compound  symmetry  case  method  remark  result
non-crystalline Ta2O5  -  reaction Ta-O + HF → Ta-F + H-O of one molecule with one Ta-O bond, one bond chosen for a low-lying TS, d(Ta–O) = 2.01 Å, ∠Ta–O–Ta = 100° and 141° from this bond, 5 O on the attacked Ta, 3 Ta on the leaving O  r2SCAN on r2SCAN+rVV10 geometries  barely checked against measurements; a learned potential made the glass; probably about 0.2 eV too low, to judge by coupled cluster on molecules; the search is unsure in glasses with a metal; the attacked bond doesn't fully break  transition-state energy (relative to the free gas and the empty glass) -0.05 eV; activation barrier (from the molecule's lowest state beside the bond) 0.44 eV
amorphous In-Ga-Zn oxide (In:Ga:Zn = 2:2:1)  -  O atom (bonded to 2 In, 1 Ga and 1 Zn; 3.43 Å from the defect) at interstitial H (charge +1; as a hydroxyl; nearest metals Zn at 2.4 Å, In at 2.6 Å, In at 2.7 Å, Zn at 2.8 Å and Ga at 2.9 Å)  DFT-r2SCAN  not checked against measurements; a learned potential made the glass; without the cell's charged background, about 0.2 eV higher per unit of positive charge; with the core hole its sign may differ  initial-state O 1s binding-energy shift (relative to its element's mean in the defect-free film) 0.22 eV; initial-state O 1s binding-energy shift (relative to the same atom without the defect) 0.13 eV
tetragonal Ir5Sn7  I4mm, no. 107  r2SCAN-optimized geometry  DFT-r2SCAN  -  mean Fermi velocity 4.25 ×10⁵ m/s
Si dangling bond (backed by two O and one Si) with added OH near the interface of SiO2 on Si0.75Ge0.25(110) strained to Si  -  at a depth of 1.4 Å in amorphous SiO2 from interface 1  DFT-HSE06  one site in one model; the site was built around H, so may be tight; a lower structure may be missing; not checked against measurements  binding energy (positive if bound) relative to a free OH radical (charge 0 before and after) 5.37 eV; binding energy (positive if bound) relative to a free OH radical (Fermi level at the VBM of Si0.75Ge0.25) 5.03 eV; binding energy (positive if bound) relative to a free OH radical (Fermi level at mid-gap of Si0.75Ge0.25) 5.37 eV; binding energy (positive if bound) relative to a free OH radical (Fermi level at the CBM of Si0.75Ge0.25) 5.37 eV
gaseous Mo(CH3N(CH3)NH)Cl3  -  -  ωB97M-V//ωB97X-D3(BJ)  -  ground-state spin multiplicity 3
gas-phase reaction Pb(OH) → Pb + OH  -  -  a collision-limit estimate on ωB97M-V//PBE0-D3(BJ)  not checked against measurements; spin-orbit coupling is treated only roughly  log10 of an upper bound on the high-pressure rate constant in s⁻¹ (200 °C) -14.7; log10 of an upper bound on the high-pressure rate constant in s⁻¹ (300 °C) -9.6; log10 of an upper bound on the high-pressure rate constant in s⁻¹ (400 °C) -6.0
S on Mo's site in free-standing monolayer MoS2 (2H) under 2% biaxial tension  -  -  DFT-HSE06  a charge is only barely stable  most stable charge with Fermi level in mid gap 0.00 e; highest stable charge 1 e; lowest stable charge -1 e
β-Si3N4(0001) with 6.0 NH2 and 6.0 NH per nm²  -  reaction N-SiH2I* + NH3 → N-SiH2(NH2)* + HI (co-reactant's ligand exchange; following N-H* + SiH2I2 → N-SiH2I* + HI; the grafted Si is bonded to one NH of the surface), 1.50 nm² cell  RPBE//r2SCAN+rVV10  r2SCAN+rVV10 missed its lab check on barriers  activation barrier (from the adsorbed state) 0.46 eV; transition-state energy (relative to the separated reactants) 0.46 eV; reverse barrier (from the adsorbed products) 0.35 eV; overall barrier (largest rise from any state to a later one, desorption included) 0.51 eV
Cl* + SiH4* → HCl* + SiH3* on Si-terminated CoSi2(111)  -  -  harmonic transition-state theory on RPBE//rev-vdW-DF2  only an estimate, as no saddle converged  log10 of the backward rate constant in s⁻¹ (300 °C, per site at unit coverages) 8.0
aqueous Zr-O scission with HCl as the etching species (Zr(OH)3-OZr(OH)3 cluster for ZrO2)  -  pathway with the new ligand coordinating to the metal first, 3 additional explicit waters, preformed etchant complex at 1 mol/L  r2SCAN-D4/SMD//B3LYP-D4  this method missed its lab check; the change with temperature is unreliable; the metal has fewer neighbors than in many solids, so may react far more easily than its film; the metal may hold too few waters; ωB97M-V's barriers on metals are below measured ones; forms with a further bridge, which can be much lower, were left out  log10 of the Eyring rate per bond in s⁻¹ (80 °C, 1 mol/L of preassociated etchant) 6.2
CCN(ads) → CN(ads) + C(ads) on θ-CuAl2(001) with Al termination  -  -  RPBE//rev-vdW-DF2  not checked against measurements; the surface itself rearranges  reaction energy (each species adsorbed separately) 0.88 eV
gas-phase abstraction Ru(dmbd)(CO)3 + OH → Ru(CH3C(CH2)C(CH2)CH2)(CO)3 + H2O  -  dmbd: 2,3-dimethylbutadiene  ωB97M-V//ωB97X-D3(BJ)  this method missed its lab check on activation energies  activation enthalpy at 298 K (from separated reactants, doublet path) -3.4 kJ/mol
diamond-cubic germanium  -  Ca at a substitutional site, charge state -2, Ca relaxed off-center, resembling an interstitial–vacancy pair, free-carrier scattering neglected  HSE06 (partly with r2SCAN force constants) + T-matrix and Boltzmann transport  the same calculation in r2SCAN missed its lab check on dopants that give free carriers; from a small supercell, whose images affect the defect strongly  threshold defect concentration (lowering the lattice thermal conductivity at 300 K by 10%) 3.2e+18 cm⁻³; threshold defect concentration (lowering the lattice thermal conductivity at 300 K by 50%) 5.4e+19 cm⁻³
the reaction Al(N(CH3)2)(acac)* → Al(N(CH3)2)* + acac* on Al-terminated RuAl(100)  -  acac: acetylacetonate  optB88-vdW//rev-vdW-DF2  the same calculation in rev-vdW-DF2 missed its lab check  activation barrier from the adsorbed reactant 1.65 eV
2H-tungsten disulphide  -  N interstitial  DFT-HSE06  a lower state may be missing; this method missed its lab check on levels  zero phonon line (electron capture at charge 0) 0.92 eV; relaxation energy (electron capture at charge 0) 0.14 eV; mean phonon energy (electron capture at charge 0) 46 meV; lower bound on the Huang Rhys factor (electron capture at charge 0) 3.0; classical barrier to nonradiative capture (electron capture at charge 0) 1.09 eV; emission peak if radiative (electron capture at charge 0) 0.78 eV
gas-phase dissociative ionization e⁻ + TiF4(SMe2) → TiF3(SMe2)⁺ + F + 2 e⁻  -  -  B2GP-PLYP-D3(BJ)//ωB97X-D3(BJ)  not checked against measurements  thermochemical threshold energy at 0 K 12.33 eV
P-adsorbed PtSi(011) (Si termination, axis order b < a < c)  -  in-plane cell area 1.58 nm²  rev-vdW-DF2  the surface itself rearranges  work function (12.7 per nm²) 5.09 eV; mean Bader charge per adsorbate (12.7 per nm²) -0.22 e; work function (15.2 per nm²) 4.63 eV; mean Bader charge per adsorbate (15.2 per nm²) -0.14 e
aqueous conversion of [Sn(NH3)(OH)(H2O)3]⁺ (roughly square pyramidal, singlet) to [Sn(NH3)(OH)(H2O)]⁺ (trigonal pyramidal, singlet)  -  balanced with H2O(l)  ωB97M-V/SMD//B3LYP-D4 with no outer waters  not checked against measurements  standard Gibbs energy change at 25 °C -11.2 kJ/mol
the gas-phase dissociative electron attachment e⁻ + ZnCl2(AsH3) → ZnCl(AsH3)⁻ (as loosely held pieces) + Cl  -  -  B2GP-PLYP-D3(BJ)//ωB97X-D3(BJ)  not checked against measurements  thermochemical threshold energy at 0 K 2.37 eV
an O vacancy near the interface of amorphous HfO2 on amorphous InGa3Zn2O8  -  2.5 Å into the amorphous InGa3Zn2O8 from interface 1, at a site bonded to 2 Ga + 1 In, Fermi level at the VBM of amorphous InGa3Zn2O8, against O2 molecules  HISS  one site in one model; not checked against measurements  formation energy (charge 0) 3.48 eV
isolated slab of 6 cation layers cut parallel to the (001) plane of β-Ga2O3 (space group C2/m)  -  indexed on a 12.2 × 3.0 × 5.8 Å cell, 2×1 cell, with 2 × (O replaced by NH) on each face per 37 Å² cell  one-shot HSE06 on r2SCAN+rVV10 orbitals and geometries  not checked against measurements; sensitive to the arrangement of H; the k-mesh can miss a band edge  ionisation energy (mean of both faces) 6.66 eV; electron affinity (mean of both faces) 4.03 eV; computed band gap (counting any surface states) 2.62 eV
H2O/Pt(111)  -  -  rev-vdW-DF2  this method missed its lab check  adsorption energy (negative if bound) -0.40 eV
Ni5Al3  Cmmm  jump of one host Al atom into a neighboring Al vacancy, 2.78 Å jump with fractional vector 0, -0.28, 0.5, from the 2b Al site to the 4j Al site, with the a axis shorter than b  DFT-r2SCAN  not checked against measurements  energy barrier 1.15 eV; energy barrier of the reverse jump 1.54 eV
gas-phase dissociative ionization e⁻ + TiCl3(OtBu) → TiCl2(OtBu) + Cl⁺ + 2 e⁻  -  -  B2GP-PLYP-D3(BJ)//ωB97X-D3(BJ)  not checked against measurements  thermochemical threshold energy at 0 K 17.08 eV